Calculated properties

vdW-DF-cx predicts that Al<sub>4</sub>CuPt (#123) (remark: doubtful: it includes the strain energy of another functional's geometry) has an energy of formation of -0.26 eV per atom.
DFT-LDA gives Si<sub>2</sub>CN (#166) an energy of formation of 0.07 eV per atom.
MACE-MPA-0 (machine-learned potential) gives BeCu<sub>2</sub>Ni (#123) an energy of formation of -0.09 eV per atom.
DFT (PBE) predicts that Ni<sub>3</sub>Pt<sub>3</sub>Fe<sub>2</sub> (#99) (remark: doubtful: it includes the strain energy of another functional's geometry) has an energy of formation of -0.13 eV per atom.
PET-MAD-S 1.6 (machine-learned potential) gives Nb<sub>3</sub>Zr<sub>2</sub>C<sub>2</sub>N<sub>3</sub> (#107) an energy of formation of -1.22 eV per atom.
DFT (PBEsol) gives Co<sub>8</sub>Nb<sub>3</sub>Ti (#115) an energy of formation of -0.24 eV per atom.
PET-OMAD-S (machine-learned potential) predicts that Al2CS (R3m) has an energy of formation of -0.45 eV per atom.
SevenNet-l3i5 (machine-learned potential) predicts that In<sub>2</sub>Zn<sub>2</sub>O<sub>5</sub> (#194) has an energy of formation of -1.44 eV per atom.